| Compound | Case | Functional | Remark | TS bond length of the reacting Mo–S pair [Å] | TS bond length of the reacting Mo–C pair [Å] |
|---|---|---|---|---|---|
| bare TiN(100) | reaction [C6H5S]* + Mo(CO)6 → [C6H5S]Mo(CO)5* + CO at a full inhibitor layer of benzenethiol (bound by PhSH → C6H5S* + ½ H2; 2.8 per nm²), 1.78 nm² cell | r2SCAN+rVV10 | an unconfirmed saddle | 3.11 | 2.68 |